DFT results

compound & symmetry & system & functional & result \\
\hline
Hg$_{9}$O & R$\bar{3}$m & wavelength: 633, thickness: 10 & r²SCAN & CIELAB b* -10; chroma √(a*² + b*²) 11; solar absorptance of a flat surface 40 %; visible light transmittance of a film 10 nm thick 36 %; width of the photon-energy range with indefinite permittivity 0.00 eV; ΔR between polarizations at 633 nm 52 points \\
TlBa$_{2}$TeO$_{6}$ & Fm$\bar{3}$m & wavelength: 633, thickness: 200 & GGA-PBEsol & CIELAB b* -9; chroma √(a*² + b*²) 9; solar absorptance of a flat surface 72 %; visible light transmittance of a film 200 nm thick 20 %; width of the photon-energy range with indefinite permittivity 0.00 eV; ΔR between polarizations at 633 nm 0 points \\
In$_{4}$Sn & R3m & wavelength: 633, thickness: 10 & r²SCAN & CIELAB b* 0.00; chroma √(a*² + b*²) 1; solar absorptance of a flat surface 11 %; visible light transmittance of a film 10 nm thick 13 %; width of the photon-energy range with indefinite permittivity 0.00 eV; ΔR between polarizations at 633 nm 1 points \\
YTh3C2 & R3m & wavelength: 633, thickness: 10 & GGA-PBEsol & CIELAB b* 5; chroma √(a*² + b*²) 5; solar absorptance of a flat surface 38 %; visible light transmittance of a film 10 nm thick 29 %; width of the photon-energy range with indefinite permittivity 0.00 eV; ΔR between polarizations at 633 nm 6 points \\
La3ScBi2Sb3 & P63/mcm & wavelength: 633, thickness: 10 & r2SCAN+rVV10 & CIELAB b* 1; chroma √(a*² + b*²) 1; solar absorptance of a flat surface 50 %; visible light transmittance of a film 10 nm thick 23 %; width of the photon-energy range with indefinite permittivity 0.02 eV; ΔR between polarizations at 633 nm 2 points \\
MgPd$_{2}$Sn & Fm$\bar{3}$m & wavelength: 633, thickness: 10 & GGA-PBEsol & CIELAB b* -18; chroma √(a*² + b*²) 37; solar absorptance of a flat surface 32 %; T$_{vis}$ (10 nm film) 67 %; width of the photon-energy range with indefinite permittivity 0.00 eV \\
ZrNbI4 & Cm & wavelength: 633, thickness: 10 & PBE+D3 & CIELAB b* 2; chroma √(a*² + b*²) 3; solar absorptance of a flat surface 68 %; visible light transmittance of a film 10 nm thick 48 %; width of the photon-energy range with indefinite permittivity 0.33 eV; ΔR between polarizations at 633 nm 17 points \\
Sc$_{2}$TiPt$_{3}$ & P$\bar{3}$m1 & wavelength: 633, thickness: 10 & GGA-PBEsol & CIELAB b* 24; chroma √(a*² + b*²) 25; solar absorptance of a flat surface 39 %; visible light transmittance of a film 10 nm thick 49 %; width of the photon-energy range with indefinite permittivity 0.00 eV; ΔR between polarizations at 633 nm 2 points \\